Simulation summary

B1 NdSb(100) on hexagonal LaBr3(11-20) was studied in r²SCAN+rVV10, where its shortest nearest-neighbor distance across the interface equals 2.86 Å and its interface dipole potential equals -0.43 eV.
Within r²SCAN+rVV10, cubic InP(111)B on hexagonal WS2(0001) is found to have a work of separation of 0.31 J/m2, a shortest nearest-neighbor distance across the interface of 2.88 Å and an interface dipole potential of 0.29 eV.